Simulation summary

## Zr<sub>2</sub>CS<sub>2</sub> [I4/mmm]
PBE+D3(BJ) results
arithmetic mean of the Voigt and Reuss shear moduli: 35.93 GPa
isotropic Young's modulus in the Voigt–Reuss–Hill (VRH) scheme: 90.15 GPa
C<sub>11</sub>: 276.8 GPa
C<sub>12</sub>: 94.64 GPa
C<sub>13</sub>: 11.00 GPa
C<sub>33</sub>: 33.95 GPa

## YSc<sub>4</sub>InN<sub>6</sub> [Cm]
r2SCAN results
bulk elastic modulus: 197 GPa

## Ba2SnTiO6 [Amm2]
revPBE results
volume: 15 Å3/atom

## Ce<sub>2</sub>SnPbO<sub>6</sub> [R3]
PBEsol results
lattice parameter along the a axis: 6.179 Å
c: 14.81 Å
mass density: 7.142 g/cm³
average nearest-neighbour interatomic distance: 2.237 Å

## TaTiW2 [Pmmm]
r2SCAN results
formation enthalpy: 0.0 eV atom⁻¹

## KTlCl2 [P-3m1]
r2SCAN results
bulk elastic modulus: 21 GPa

## B2 LaMg, ε<sub>biax</sub> = -1% in the (110) plane
PBE results
density of states N(E) averaged over approximately E<sub>F</sub> ± 0.2 eV: 1.029 states/eV per atom
⟨v<sub>F</sub>⟩: 3.515 10⁵ m/s
strain energy: 1.569 meV atom⁻¹
mean in-plane stress (negative in compression): -0.825 GPa

## Fe<sub>4</sub>Co<sub>3</sub> [R3], P = 10 GPa
MEAM (force field) results
volume: 11 Å3/atom

## K<sub>3</sub>NaW<sub>2</sub>O<sub>6</sub> [P-3]
PBE results
hole conductivity effective mass (directional harmonic mean): 2.808 m₀

## Ba<sub>2</sub>FeTaO<sub>6</sub> [P4/mmm], P = 9 GPa
MACE-MPA-0 (machine-learned potential) results
volume: 13 Å3/atom

## Co<sub>2</sub>P [Fm-3m], ε<sub>biax</sub> = +2.25% in the (001) plane
PET-OMat-S (machine-learned potential) results
strain energy: 17.11 meV atom⁻¹
mean in-plane stress (negative in compression): 10.14 GPa

## Ti4Mo4C5 [Cm]
r2SCAN results
calculated energy gap: 0.0 eV

## LaYGeI<sub>2</sub>, 2D sheet, both in-plane lattice constants changed by +0.75%
LDA (VWN) results
average electron effective mass: 0.25 m₀

## ZrSiO<sub>4</sub> [Cmmm]
WC results
calculated energy gap: 1.4 eV
experiment: ZrSiO4 (amorphous): band gap 6.0 eV

## YNbO4 [P2/c], +2% biaxial strain in the (010) plane, other dimensions held
SevenNet-l3i5 (machine-learned potential) results
strain energy: 11.54 meV atom⁻¹
mean in-plane stress (negative in compression): 6.984 GPa

## Pt<sub>3</sub>NiGe<sub>2</sub>Si<sub>2</sub> [Pm]
PBEsol results
volume: 15 Å3/atom

## In2Ga2N3As [Pm], -1.5% uniaxial strain along [100]
GFN1-xTB (tight binding) results
strain energy: 1.167 meV atom⁻¹
uniaxial tensile stress (negative in compression): -1.519 GPa

## Fe<sub>6</sub>CoNi [Amm2], ε<sub>biax</sub> = +1% in the (001) plane
EAM (force field) results
strain energy: 2.271 meV atom⁻¹
mean in-plane stress (negative in compression): 3.073 GPa

## InGa3AlN5 [P1], P1 order with 60% unlike pairs
PBE results
energy relative to the ordered Cm structure: 11.14 meV atom⁻¹

## La<sub>2</sub>NP [R-3m], ε<sub>biax</sub> = +1% in the (0001) plane
PBE results
calculated energy gap: 0.0 eV

## ordered Sn<sub>0.25</sub>Si<sub>0.25</sub>Ge<sub>0.5</sub> [R3m], ε<sub>biax</sub> = +1.6% in the (0001) plane
LDA results
density of states N(E) averaged over approximately E<sub>F</sub> ± 0.2 eV: 0.057 states/eV per atom
strain energy: 5.369 meV atom⁻¹
mean in-plane stress (negative in compression): 2.279 GPa

## SrAl<sub>2</sub>SnO<sub>6</sub> [P4/mmm], P = 8 GPa
LDA results
density of states N(E) averaged over approximately E<sub>F</sub> ± 0.2 eV: 0.177 states/eV per atom

## rock salt LiCl [Fm-3m]
PBE results
bulk elastic modulus: 32 GPa
experiment: bulk modulus 28.73 GPa (rock salt, 300 K, adiabatic, ultrasonic pulse)

## ordered Sn<sub>1.5</sub>Ge<sub>1.5</sub>N<sub>4</sub> [Imm2]
PBEsol results
hole conductivity effective mass (directional harmonic mean): 0.752 m₀

## Pb<sub>2</sub>O<sub>3</sub> [Cmcm], [100] axis strained uniaxially by -1%
PBEsol results
longest Pb bond length in the first coordination shell: 2.877 Å
average transverse strain: 0.233 %

## CSi<sub>13</sub> [R3]
GFN1-xTB (tight binding) results
remark: without LO-TO splitting
top zone-centre optical mode: 515 cm-1

## ordered AuIn<sub>0.5</sub>Al<sub>1.5</sub> [Fmm2]
MACE-MPA-0 (machine-learned potential) results
lowest Γ-point phonon frequency excluding acoustic modes (imaginary reported as negative): 19.83 cm-1

## InGa3Se2S2 [P3m1]
MACE-MPA-0+D3(BJ) (machine-learned potential) results
volume: 25 Å3/atom

## ordered Sb<sub>2</sub>S<sub>1.5</sub>Se<sub>1.5</sub> [Pmc2<sub>1</sub>], [001] axis strained uniaxially by +2.4%
PBEsol+D3 results
average electron effective mass: 0.37 m₀

## Eu<sub>2</sub>Ag<sub>2</sub>Cd [P4/mbm]
PBE+U results
lattice parameter along the a axis: 8.144 Å
c: 4.353 Å

## ordered In<sub>0.5</sub>Ga<sub>0.5</sub>Se, 2D sheet, uniaxial strain ε<sub>yy</sub> = -1.6%, y in-plane and ⊥ shortest lattice vector
LDA results
remark: doubtful
electron affinity: 4.7 eV

## Si3C2Ge [P3m1], at 2 GPa
PBEsol results
density of states N(E) averaged over approximately E<sub>F</sub> ± 0.2 eV: 0.248 states/eV per atom